First-principles data

Formula	System	Method	Remark	Result
a-Al2O3 (7.2 OH/nm²)	reaction [C6H5FN]* + MoCl5 → Cl* + [C6H5FN]MoCl4 at a full inhibitor layer of FC6H4NH2 (bound by FC6H4NH2 + OH* → C6H5NF* + H2O; 3.6 per nm²), 1.11 nm² cell, gas at 10 Pa	transition-state theory on optB88-vdW//r²SCAN+rVV10	not checked against measurements; from a constrained structure, not a true saddle; in the adsorbed product the ligand only bridges to the surface; one patch of a glass that a learned potential made; the adsorbed precursor is ionized, so this holds only at about one per cell; the constraint may raise the top; the slab has a lower form; with estimated vibrations	log10 of the site-normalised net rate (s⁻¹) at 250 °C, parallel reactions not considered -8.2; log10 of the site-normalised net rate (s⁻¹) at 400 °C, parallel reactions not considered -6.9; log10 of the site-normalised net rate (s⁻¹) at 550 °C, parallel reactions not considered -6.1
clean (111) surface of platinum	reaction Ru(EtCp)(dmpd) → C14H19Ru* + H* (by C-H scission; Ru(EtCp)(dmpd) = (2,4-dimethylpentadienyl)(ethylcyclopentadienyl)ruthenium), 1.07 nm² cell, gas at 10 Pa	transition-state theory on r²SCAN+rVV10	this method missed its lab check on sticking probabilities; a higher saddle may lie on the way; assumes that the H is carried off; crowded by its periodic images; its electronic state is in doubt; the adsorbed molecule has a nearly broken bond	log10 of the site-normalised net rate (s⁻¹) at 150 °C, parallel reactions not considered 3.6; log10 of the site-normalised net rate (s⁻¹) at 250 °C, parallel reactions not considered 4.1; log10 of the site-normalised net rate (s⁻¹) at 350 °C, parallel reactions not considered 4.1; log10 of the site-normalised net rate (s⁻¹) at 450 °C, parallel reactions not considered 4.1
clean (111) surface of copper	reaction [C4H9O3P]H* + Ru(EtCp)2 → [C4H9O3P]Ru(EtCp)* + EtCpH (Ru(EtCp)2 = bis(ethylcyclopentadienyl)ruthenium) at a full inhibitor layer of butylphosphonic acid (bound by BuPO3H2 → PC4H10O3* + ½ H2; 5.4 per nm²), less one molecule per cell,, 1.48 nm² cell, gas at 10 Pa	transition-state theory on rev-vdW-DF2//r²SCAN+rVV10	not checked against measurements; a higher saddle may lie on the way; no saddle was found; the products lie above the transition state; the reference layer relaxed to a lower form; with estimated vibrations	log10 of the site-normalised net rate (s⁻¹) at 150 °C, parallel reactions not considered -29.5; log10 of the site-normalised net rate (s⁻¹) at 250 °C, parallel reactions not considered -23.0; log10 of the site-normalised net rate (s⁻¹) at 350 °C, parallel reactions not considered -18.7
a-HfO2 (6.7 OH/nm²)	reaction C5H9O2* + H2O → tBuCOOH + OH* at a full inhibitor layer of pivalic acid (bound by tBuCOOH + OH* → C5H9O2* + H2O; 3.3 per nm²), 1.19 nm² cell, gas at 10 Pa	transition-state theory on r²SCAN+rVV10	this method missed its lab check on layers' densities and losses; a higher saddle may lie on the way; includes a rearrangement of the surface; one patch of a glass that a learned potential made	log10 of the site-normalised net rate (s⁻¹) at 150 °C, parallel reactions not considered -3.3; log10 of the site-normalised net rate (s⁻¹) at 250 °C, parallel reactions not considered -1.5; log10 of the site-normalised net rate (s⁻¹) at 350 °C, parallel reactions not considered -0.6; log10 of the site-normalised net rate (s⁻¹) at 450 °C, parallel reactions not considered -0.3
clean (110) surface of molybdenum	reaction C8H17S* + H2 → OctSH + H* at a full inhibitor layer of 1-octanethiol (bound by OctSH → C8H17S* + ½ H2; 5.9 per nm²), 1.54 nm² cell, gas at 10 Pa	transition-state theory on rev-vdW-DF2//r²SCAN+rVV10	r2SCAN+rVV10 missed its lab check on layers' densities and losses; a higher saddle may lie on the way	log10 of the site-normalised net rate (s⁻¹) at 150 °C, parallel reactions not considered -22.2; log10 of the site-normalised net rate (s⁻¹) at 250 °C, parallel reactions not considered -14.9; log10 of the site-normalised net rate (s⁻¹) at 350 °C, parallel reactions not considered -10.8; log10 of the site-normalised net rate (s⁻¹) at 450 °C, parallel reactions not considered -8.0
clean (110) surface of tungsten	reaction C2F3O* + H2 → C2HF3O + H* at a full inhibitor layer of CF3COOH (bound by CF3COOH → C2OF3* + O* + ½ H2; 3.4 per nm²), 1.48 nm² cell, gas at 10 Pa	transition-state theory on optB88-vdW//r²SCAN+rVV10	r2SCAN+rVV10 missed its lab check on layers' densities and losses; the loss may only thin the layer	log10 of the site-normalised net rate (s⁻¹) at 150 °C, parallel reactions not considered -13.1; log10 of the site-normalised net rate (s⁻¹) at 250 °C, parallel reactions not considered -8.4; log10 of the site-normalised net rate (s⁻¹) at 350 °C, parallel reactions not considered -5.8; log10 of the site-normalised net rate (s⁻¹) at 450 °C, parallel reactions not considered -3.9
a-SiO2 (4.1 OH/nm²)	reaction [C7H5O2]* + HfCl4 → Cl* + [C7H5O2]HfCl3 at a full inhibitor layer of benzoic acid (bound by PhCOOH + OH* → C7H5O2* + H2O; 3.4 per nm²), 1.45 nm² cell, gas at 10 Pa	transition-state theory on optB88-vdW//r²SCAN+rVV10	not checked against measurements; an unconfirmed saddle; one patch of a glass that a learned potential made; the slab has a lower form; with estimated vibrations	log10 of the site-normalised net rate (s⁻¹) at 150 °C, parallel reactions not considered -2.5; log10 of the site-normalised net rate (s⁻¹) at 250 °C, parallel reactions not considered -2.2; log10 of the site-normalised net rate (s⁻¹) at 350 °C, parallel reactions not considered -2.0
TiN (100), bare	reaction Ru(EtCp)2 → C14H17Ru* + H* (by C-H scission, on the surface's metal atoms; Ru(EtCp)2 = bis(ethylcyclopentadienyl)ruthenium) at a full inhibitor layer of 1-octanethiol (bound by OctSH → C8H17S* + ½ H2; 5.6 per nm²), less one molecule per cell,, 1.78 nm² cell, gas at 10 Pa	transition-state theory on r²SCAN+rVV10	not checked against measurements; from a constrained structure, not a true saddle; the final products' energy is unknown; the reference layer relaxed to a lower form; with estimated vibrations	log10 of the site-normalised net rate (s⁻¹) at 150 °C, parallel reactions not considered -28.9; log10 of the site-normalised net rate (s⁻¹) at 250 °C, parallel reactions not considered -23.6; log10 of the site-normalised net rate (s⁻¹) at 350 °C, parallel reactions not considered -19.9
hydroxylated monoclinic ZrO2(-111), with 4.5 bridging OH per nm², carrying the product of O-H* + Ru(cymene)(chd) → O-Ru(cymene)(chd·H)*	reaction Ru(cymene)(chd·H)* + H2 → RuH(cymene)* + chd·H2, 1.33 nm² cell, gas at 10 Pa	transition-state theory on HSE06-D3(BJ)//r²SCAN+rVV10	not checked against measurements; a lower path may exist	log10 of the site-normalised net rate (s⁻¹) at 150 °C, parallel reactions not considered -8.6; log10 of the site-normalised net rate (s⁻¹) at 250 °C, parallel reactions not considered -5.5; log10 of the site-normalised net rate (s⁻¹) at 350 °C, parallel reactions not considered -3.4; log10 of the site-normalised net rate (s⁻¹) at 450 °C, parallel reactions not considered -2.1
amorphous RuO2 film on Ru(0001) bearing 3.8 OH/nm² (model of the native oxide on Ru)	reaction Ru(chd)(CO)3 → Ru(CO)3* + chd* (Ru(chd)(CO)3 = tricarbonyl(1,3-cyclohexadiene)ruthenium), 1.57 nm² cell, gas at 10 Pa	transition-state theory on r²SCAN+rVV10	this method missed its lab check on sticking probabilities; a by-product's leaving isn't counted; a lower, reacted state exists; one patch of a glass that a learned potential made; the product can fall back, so it assumes a further step that takes 1 s; the saddle may be that of another motion; with estimated vibrations	log10 of the site-normalised net rate (s⁻¹) at 150 °C, parallel reactions not considered -8.5; log10 of the site-normalised net rate (s⁻¹) at 250 °C, parallel reactions not considered -7.7; log10 of the site-normalised net rate (s⁻¹) at 350 °C, parallel reactions not considered -8.8; log10 of the site-normalised net rate (s⁻¹) at 450 °C, parallel reactions not considered -9.7
clean (0001) surface of ruthenium	reaction [C6H5O]* + Hf(NMe2)4 → NMe2* + [C6H5O]Hf(NMe2)3* (Hf(NMe2)4 = tetrakis(dimethylamido)hafnium) at a full inhibitor layer of phenol (bound by phenol → C6H5O* + ½ H2; 2.5 per nm²), less one molecule per cell,, 1.57 nm² cell, gas at 10 Pa	transition-state theory on rev-vdW-DF2//r²SCAN+rVV10	not checked against measurements; an unconfirmed saddle; with estimated vibrations	log10 of the site-normalised net rate (s⁻¹) at 150 °C, parallel reactions not considered -6.6; log10 of the site-normalised net rate (s⁻¹) at 250 °C, parallel reactions not considered -6.6; log10 of the site-normalised net rate (s⁻¹) at 350 °C, parallel reactions not considered -6.6
Co native oxide surface model: wurtzite CoO(0001), 5.7 OH/nm², all bridging	reaction O-H* + Ru(tmm)(CO)3 → O-Ru(CO)3(tmm·H)* (Ru(tmm)(CO)3 = tricarbonyl(trimethylenemethane)ruthenium) at a full inhibitor layer of ethanol (bound by EtOH + OH* → C2H5O* + H2O; 5.7 per nm²), less one molecule per cell,, 1.40 nm² cell, gas at 10 Pa	transition-state theory on r²SCAN+rVV10	not checked against measurements; a higher saddle may lie on the way; a product has no bond to the surface, and might desorb; a surface atom is drawn up, over an unknown barrier; from a constrained structure, not a true saddle; other bonds change too; the constraint may raise the top; the product can fall back, so it assumes a further step that takes 1 s; with estimated vibrations	log10 of the site-normalised net rate (s⁻¹) at 150 °C, parallel reactions not considered -29.2; log10 of the site-normalised net rate (s⁻¹) at 250 °C, parallel reactions not considered -25.1; log10 of the site-normalised net rate (s⁻¹) at 350 °C, parallel reactions not considered -23.3
amorphous WO3 with 4.1 OH per nm² (a model of tungsten's native oxide), carrying the product of O-H* + Ru(acac)2(CO)2 → O-Ru(acac)(CO)2* + Hacac	reaction Ru(acac)(CO)2* + H2 → RuH(CO)2* + Hacac, 1.46 nm² cell, gas at 10 Pa	transition-state theory on ωB97M-V//r²SCAN+rVV10	not checked against measurements; a lower path may exist; one patch of a glass that a learned potential made; the precursor's own reaction is doubtful	log10 of the site-normalised net rate (s⁻¹) at 150 °C, parallel reactions not considered -13.6; log10 of the site-normalised net rate (s⁻¹) at 250 °C, parallel reactions not considered -10.6; log10 of the site-normalised net rate (s⁻¹) at 350 °C, parallel reactions not considered -8.5; log10 of the site-normalised net rate (s⁻¹) at 450 °C, parallel reactions not considered -7.1
a-Si3N4 with an areal density of 4.3 per nm² for NH2 and 4.3 per nm² for NH	reaction C11H19O2* + H2O → Hthd + OH* at a full inhibitor layer of 2,2,6,6-tetramethyl-3,5-heptanedione (enol) (bound by Hthd + NH2* → C11H19O2* + NH3; 1.7 per nm²), 1.16 nm² cell, gas at 10 Pa	transition-state theory on optB88-vdW//r²SCAN+rVV10	r2SCAN+rVV10 missed its lab check on layers' densities and losses; crowded by its periodic images; its edge-sharing tetrahedra may be unusually reactive; one patch of a glass that a learned potential made; the slab has a lower form	log10 of the site-normalised net rate (s⁻¹) at 150 °C, parallel reactions not considered -7.2; log10 of the site-normalised net rate (s⁻¹) at 250 °C, parallel reactions not considered -6.0; log10 of the site-normalised net rate (s⁻¹) at 350 °C, parallel reactions not considered -5.1; log10 of the site-normalised net rate (s⁻¹) at 450 °C, parallel reactions not considered -4.5
amorphous MoO3 with 4.1 OH per nm² (a model of molybdenum's native oxide), carrying the product of O-H* + MoO2(acac)2 → O-MoO2(acac)* + Hacac	reaction MoO2(acac)* + H2 → MoHO2* + Hacac, 1.46 nm² cell, gas at 10 Pa	transition-state theory on HSE06-D3(BJ)//r²SCAN+rVV10	not checked against measurements; from a constrained structure, not a true saddle; one patch of a glass that a learned potential made; the precursor's own reaction is doubtful; with estimated vibrations	log10 of the site-normalised net rate (s⁻¹) at 150 °C, parallel reactions not considered -17.2; log10 of the site-normalised net rate (s⁻¹) at 250 °C, parallel reactions not considered -12.4; log10 of the site-normalised net rate (s⁻¹) at 350 °C, parallel reactions not considered -9.2; log10 of the site-normalised net rate (s⁻¹) at 450 °C, parallel reactions not considered -7.0
a-InGaZnO4 (6.9 OH/nm²)	reaction Hf(MeCp)2Me(OMe) → Hf(MeCp)2(OMe)* + Me* (with one of the surface's OH pulled off it and onto the Hf in the product's settled form, so that the unit has no bond to the surface; Hf(MeCp)2Me(OMe) = methoxo(methyl)bis(methylcyclopentadienyl)hafnium), 1.16 nm² cell, gas at 10 Pa	transition-state theory on optB88-vdW//r²SCAN+rVV10	r2SCAN+rVV10 missed its lab check on sticking probabilities; a product has no bond to the surface, and might desorb; one patch of a glass that a learned potential made; the product can fall back, so it assumes a further step that takes 1 s; the slab has a lower form; with estimated vibrations	log10 of the site-normalised net rate (s⁻¹) at 150 °C, parallel reactions not considered 4.1; log10 of the site-normalised net rate (s⁻¹) at 250 °C, parallel reactions not considered 3.8; log10 of the site-normalised net rate (s⁻¹) at 350 °C, parallel reactions not considered 2.3; log10 of the site-normalised net rate (s⁻¹) at 450 °C, parallel reactions not considered -0.4
clean (111) surface of rhodium	reaction HfCl4 → HfCl4* (between the inhibitors) at a full inhibitor layer of (dimethylamino)trimethylsilane (bound by SiMe3(NMe2) → SiC5H14N* + ½ H2; 2.0 per nm²), 0.99 nm² cell, gas at 10 Pa	transition-state theory on r²SCAN+rVV10	not checked against measurements; from a constrained structure, not a true saddle; r2SCAN+rVV10's magnetism here may be an artefact; the inhibitors move aside, over an unknown barrier; the top may be a constrained point on the way into the layer; with estimated vibrations	log10 of the site-normalised net rate (s⁻¹) at 150 °C, parallel reactions not considered 1.2; log10 of the site-normalised net rate (s⁻¹) at 250 °C, parallel reactions not considered 1.0; log10 of the site-normalised net rate (s⁻¹) at 350 °C, parallel reactions not considered 0.7
dimerized (100) face of Si0.5Ge0.5 (2×1 reconstruction, every dimer atom singly H-terminated)	reaction Ge-H* + MoF6 → Ge-MoF5* + HF, 1.22 nm² cell, gas at 10 Pa	transition-state theory on r²SCAN+rVV10	this method missed its lab check on sticking probabilities; a higher saddle may lie on the way; an electron probably moves on adsorption; one random arrangement of the alloy; the path was followed in a higher electronic state; with estimated vibrations	log10 of the site-normalised net rate (s⁻¹) at 150 °C, parallel reactions not considered -10.1; log10 of the site-normalised net rate (s⁻¹) at 250 °C, parallel reactions not considered -8.2; log10 of the site-normalised net rate (s⁻¹) at 350 °C, parallel reactions not considered -6.8; log10 of the site-normalised net rate (s⁻¹) at 450 °C, parallel reactions not considered -5.8
Si(100)(2×1) saturated with one NH2/H pair per dimer (all NH2 on one side of the row)	reaction N-H* + Ru(EtCp)2 → N-Ru(EtCp)* + EtCpH (Ru(EtCp)2 = bis(ethylcyclopentadienyl)ruthenium) at a full inhibitor layer of butanethiol (bound by BuSH + NH2* → C4H9S* + NH3; 3.4 per nm²), less one molecule per cell,, 1.18 nm² cell, gas at 10 Pa	transition-state theory on r²SCAN+rVV10	not checked against measurements; crowded by its periodic images; with estimated vibrations	log10 of the site-normalised net rate (s⁻¹) at 150 °C, parallel reactions not considered -31.5; log10 of the site-normalised net rate (s⁻¹) at 250 °C, parallel reactions not considered -26.1; log10 of the site-normalised net rate (s⁻¹) at 350 °C, parallel reactions not considered -22.4
La2O3(0001) (hexagonal, hydroxylated, 10.0 OH/nm²)	reaction C6H6N* + H* → aniline at a full inhibitor layer of aniline (bound by aniline + OH* → C6H6N* + H2O; 3.3 per nm²), 1.20 nm² cell	transition-state theory on r²SCAN+rVV10	this method missed its lab check on layers' densities and losses; other bonds change too; the loss may only thin the layer; the slab has a lower form; the surface has many forms, and lower ones may exist	log10 of the site-normalised net rate (s⁻¹) at 150 °C, parallel reactions not considered 1.8; log10 of the site-normalised net rate (s⁻¹) at 250 °C, parallel reactions not considered 5.0; log10 of the site-normalised net rate (s⁻¹) at 350 °C, parallel reactions not considered 7.0; log10 of the site-normalised net rate (s⁻¹) at 450 °C, parallel reactions not considered 8.3